Computed values

| Crystal | Symmetry | System | Theory | Remark | Result |
|---|---|---|---|---|---|
| Ru | P6₃/mmc, hexagonal | atomic B_ads on the (0001) face, unreconstructed, with the B step (close-packed, with a triangular microfacet), on the vicinal (01-19) surface with terraces 10.5 Å wide on average, between A and B steps in turn, one B per 8.1 Å of step, with B at the step, in an fcc hollow, bonded to 2 Ru of the step's edge and 1 Ru of the terrace | DFT-PBEsol | - | vertical distance above the unrelaxed step edge 1.18 angstrom; Δx from the unrelaxed step edge (+x towards the lower terrace) -0.69 angstrom; shortest boron-ruthenium distance 2.00 angstrom |
| Mo | Im3̄m, cubic | Bi impurity on the (110) surface, unreconstructed, with the step along [1-11], on the vicinal (5 4 -1) surface with terraces 11.5 Å wide, one Bi per 8.1 Å of step, with Bi in place of a top-layer Mo atom at the step's foot | DFT-PBEsol | the guest largely left this site as it relaxed | vertical distance above the unrelaxed step edge -0.56 angstrom; Δx from the unrelaxed step edge (+x towards the lower terrace) 2.20 angstrom; shortest bismuth-molybdenum distance 2.79 angstrom |
| Ir | Fm3̄m, cubic | Ag impurity on the (111) surface, unreconstructed, with the B step (close-packed, with a triangular microfacet), on the vicinal (332) surface with terraces 12.5 Å wide, one Ag per 8.1 Å of step, with Ag in place of a top-layer Ir atom at the step's foot | DFT-PBEsol | - | vertical distance above the unrelaxed step edge -2.06 angstrom; Δx from the unrelaxed step edge (+x towards the lower terrace) 0.92 angstrom; shortest silver-iridium distance 2.69 angstrom |
| RuAl | Pm3̄m, cubic | atomic C_ads on the (110) face, unreconstructed, with the step along [1-11], on the vicinal (5 4 -1) surface with terraces 10.9 Å wide, one C per 10.3 Å of step, with C at the step, bonded to 1 Ru of the step's edge and 1 Ru of the terrace | DFT-PBEsol | - | vertical distance above the unrelaxed step edge 1.07 angstrom; Δx from the unrelaxed step edge (+x towards the lower terrace) -1.00 angstrom; shortest carbon-ruthenium distance 1.84 angstrom |
| Cu | Fm-3m | adsorbed atomic Si on the (111) surface, unreconstructed, with the A step (close-packed, with a square microfacet), on the vicinal (557) surface with terraces 12.4 Å wide, one Si per 7.6 Å of step, with Si at the step, bonded to 1 Cu of the step's foot, 1 Cu of the step's edge and 2 Cu of the terrace | DFT-PBEsol | - | vertical distance above the unrelaxed step edge -0.29 angstrom; Δx from the unrelaxed step edge (+x towards the lower terrace) 2.45 angstrom; shortest silicon-copper distance 2.24 angstrom |